Computed values

Q: What does r²SCAN with a full core hole give for an O atom (neighbours Zn at 2.02 Å (which has 4 O), In at 2.13 Å (5 O), In at 2.14 Å (6 O), In at 2.27 Å (6 O)) in amorphous InGaZnO₄ (defect-free, quenched sample 2, 1 eV broadening, energy scale calibrated to ZnO's measured peak) (remark: such values missed their lab check; a learned potential made the glass)?
A: The location of the 5th of 5 maxima in the O K-edge absorption cross-section is 546.0 eV.